Formula; Symmetry; Case; Theory; Remark; On-site force constant of K (softest direction) [eV/Å²]; On-site force constant of K (intermediate direction) [eV/Å²]; On-site force constant of K (stiffest direction) [eV/Å²]
beta-Si3N4; P63/m; K on Si's site, charge -3, K relaxed off the site, like an interstitial beside a vacancy; HSE06; "its small supercell probably lowers the symmetry; rough, as a distortion around the defect is nearly unstable"; 3.1; 7.9; 15.8